[r²SCAN] amorphous InGaZnO4 quenched at 3 K/ps, In atom (bonded to 4 O; to 5 O without the defect; 3.85 Å from the defect) at an O vacancy (charge +2; the missing O was bonded to 1 In, 1 Ga and 2 Zn; nearest metals Zn at 2.2 Å, In at 2.5 Å, Ga at 2.7 Å, Zn at 3.0 Å and In at 3.5 Å) (remark: such values missed their lab check, which had only other elements; a learned potential made the glass; includes a lasting rearrangement of the glass): C_Q (e²qQ/h) of ¹¹⁵In = 226 MHz, quadrupole asymmetry parameter η = 0.31